DFT results

Task: estimate the rSCAN result for F₄KRb₃ (Pm3̄m).
Answer: energy of mixing ΔE_mix (reference states: KF and RbF, both in space group Fm3̄m) 11.39 meV per atom

Q: What does r2SCAN give for Hf₂Si₃Ti (P3̄m1)?
A: The direction-averaged Drude plasma frequency is 2.516 eV, the basal-plane Drude plasma energy ħω_p is 2.298 eV, the intraband plasma energy for polarisation parallel to the c axis is 2.903 eV, the direction-averaged ρλ is 38.74 10⁻¹⁶ Ω m², the in-plane ρλ product is 44.15 10⁻¹⁶ Ω m² and the c-axis resistivity scaling figure of merit (ρ_0λ) is 31.11 10⁻¹⁶ Ω m².